| Formula | Space group | System | Functional | Remark | Result |
|---|---|---|---|---|---|
| CuAl2 | I4/mcm | isolated 0.8 nm thick (100) slab, ordered chlorine adsorption at 3.5 atoms/nm² on the upper face of a slab of 8 atomic planes, each side ending in Al initially 1.09 Å from the Al plane beneath, conduction along [010] at 300 K | RPBE on rescaled r²SCAN geometries | not checked against measurements | G_ball/W 8.18 G₀/nm; ballistic conductance normalised to cross-sectional area 0.778 ×10¹⁵ S/m²; conductance per unit cross section relative to bulk in the ballistic limit 0.825; fraction of bulk conductivity at the same constant scattering time 0.676; fraction of the adsorbate-free film's ballistic conductance along the same lattice direction 1.06 |
| Pt | Fm-3m | isolated 0.68 nm thick (111) slab, 3 layers of atoms, upper face decorated with ordered nitrogen adatoms (7.5 nm⁻²), J ∥ [1-21], T = 300 K | RPBE on rescaled PBEsol geometries | not checked against measurements | Sharvin conductance per width G_Sh/W at a Fermi-level offset of -0.2 eV 10.4 G₀/nm; Sharvin conductance per width G_Sh/W at a Fermi-level offset of -0.1 eV 10.4 G₀/nm; Sharvin conductance per width G_Sh/W at a Fermi-level offset of +0.1 eV 8.15 G₀/nm; Sharvin conductance per width G_Sh/W at a Fermi-level offset of +0.2 eV 7.65 G₀/nm |